Simulation summary

(101) face of alpha-cristobalite SiO2 carrying 4.9 hydroxyls per square nanometre as single silanols, S atom (in HMnS; bonded to H and Mn; accepting an H bond from O) of the adsorbed product of the step O-Mn(EtCp)* + H2S → O-Mn(SH)* + EtCpH (earlier: Mn(EtCp)2 binds at O-H and loses EtCp as EtCpH), coverage 0.61 per nm²; HSE06 ΔSCF on r²SCAN+rVV10 geometries (remark: its lab check passed, but had no case like this; the product may have lower forms); core-level S 2p3/2 binding energy (from the vacuum level of the adsorbate-free surface, calibrated to one measured line) 167.37 eV
bare, unpassivated (0001) surface of the α polymorph of Al2O3, S atom (bonded to C, and to Al of the surface) of intact adsorbed COS, coverage 0.73 per nm²; PBEsol ΔSCF on r²SCAN+rVV10 geometries (remark: its lab check passed, but had no case like this); core-level S 2p3/2 binding energy (from the vacuum level of the adsorbate-free surface, calibrated to one measured line) 168.15 eV
bare monoclinic ZrO2(-111), S atom (bonded to H and C, and to Zr of the surface; donating an H bond to O) of intact adsorbed BuSH, coverage 0.75 per nm²; r²SCAN ΔSCF on r²SCAN+rVV10 geometries (remark: its lab check passed, but had no case like this; at best metastable, as a reacted form is lower); core-level S 2p3/2 binding energy (from the vacuum level of the adsorbate-free surface, calibrated to one measured line) 168.31 eV